{"formula": "MgPd2Zn3", "sg": "P6/mmm", "xc": "r2SCAN+SOC", "energy of formation [eV per atom]": -0.5}
{"formula": "orthorhombic SnGe5", "sg": "No. 44", "xc": "WC", "energy of formation [eV per atom]": 0.0}
{"formula": "monoclinic MgPbCdO2ICl", "sg": "No. 8", "xc": "MS-B86bl", "energy of formation [eV per atom]": -1.2}
{"formula": "trigonal Ti4SnS5Se5", "sg": "No. 156", "xc": "DFT-HSE06", "remark": "doubtful: it includes the strain energy of another functional's geometry", "energy of formation [eV per atom]": -1.2}
{"formula": "tetragonal TiRhAl5", "sg": "No. 123", "xc": "DFT-r2SCAN", "energy of formation [eV per atom]": -0.6}
{"formula": "orthorhombic AgBiSF2", "sg": "No. 63", "xc": "DFT-PBEsol", "energy of formation [eV per atom]": -1.3}
{"formula": "Hf2ZrSnSe4S4", "sg": "C2/m", "xc": "SOGGA", "remark": "doubtful: it includes the strain energy of another functional's geometry", "energy of formation [eV per atom]": -1.1}
{"formula": "rhombohedral Zr2N", "sg": "No. 166", "xc": "DFT-PBEsol", "energy of formation [eV per atom]": -1.3}